At the hybrid DFT (HSE06) level, Ta₂MnRu (space group Fm3̄m) shows a theoretical bandgap of 0.00 eV.

According to BLYP, MgGa₂ (space group P6/mmm) has a theoretical bandgap of 0.00 eV.

According to WC, NiAu₃ (space group P6₃/mmc) has a theoretical bandgap of 0.00 eV.

According to GAM, CdTa₂O₆ (space group Imm2) (at the lattice parameters of ZnTa₂O₆) has a theoretical bandgap of 2.99 eV.

According to rSCAN, RbNa₂BN₂ (space group I4/mmm) (at the lattice parameters of KNa₂BN₂) has a theoretical bandgap of 2.89 eV.

According to hybrid DFT (HSE06), BaMgO₂ (space group P3₁21) has a theoretical bandgap of 4.77 eV.

At the sX-LDA level, Cd₂Pb₂SeTe₃ (space group P3m1) shows a theoretical bandgap of 1.53 eV.

At the HSEsol level, Zr₂TiNb₆ (space group Fmmm) (pressure: 9 GPa) shows a theoretical bandgap of 0.00 eV.

According to evGW0@r2SCAN, Cu₄Zn₂SiGeSe₅S₃ (space group P1) has a theoretical bandgap of 1.42 eV.

According to r2SCAN-L, Rb2NbF4 (space group I4/mmm) (on the lattice of Cs2NbF4) has a theoretical bandgap of 0.00 eV.

According to HLE16, Ge3N2O3 (space group Cmcm) has a theoretical bandgap of 1.98 eV.

According to hybrid DFT (HSE06), Mg₅CdO₆ (space group P4/mmm) (at the lattice parameters of Mg₅ZnO₆) has a theoretical bandgap of 3.31 eV.

At the rSCAN level, SrYAu₂Cu₂ (space group P3̄m1) shows a theoretical bandgap of 0.00 eV.

According to B1WC, CsFeF₆ (space group R3̄m) has a theoretical bandgap of 3.48 eV.

At the hybrid DFT (HSE06) level, Ni₂CuIn (space group Pmmm) shows a theoretical bandgap of 0.00 eV.

At the DFT (PBEsol) level, CsNa₂Bi (space group Pmmn) (-1% strain applied along the [010] axis) shows a theoretical bandgap of 0.00 eV.

According to hybrid DFT (HSE06), Cs₂SrPb₂Se₄ (space group C2/m) has a theoretical bandgap of 1.71 eV.

According to mBEEF, TiTa₂Mo₅ (space group I4/mmm) has a theoretical bandgap of 0.00 eV.

At the SOGGA11 level, half-Heusler ErPtBi (at the lattice parameters of ErPtSb) shows a theoretical bandgap of 0.00 eV.

According to hybrid DFT (HSE06), LaC₈ (space group P6/mmm) has a theoretical bandgap of 0.00 eV.

At the PBE0 level, Ca₂AgAs (space group Fm3̄m) (remark: doubtful: the k-points may have missed a band edge, or a crossing of bands) shows a theoretical bandgap of 0.70 eV.

According to hybrid DFT (HSE06), K3NaTe2 (space group P-4m2) has a theoretical bandgap of 2.83 eV.

According to hybrid DFT (HSE06), K3VO4 (space group I-42m) (+2% biaxial strain in the (001) plane) has a theoretical bandgap of 5.17 eV.

According to r2SCAN+D3(BJ)+SOC, Hf₂SnS₆ (space group P3̄m1) (pressure: 1 GPa) has a theoretical bandgap of 1.23 eV.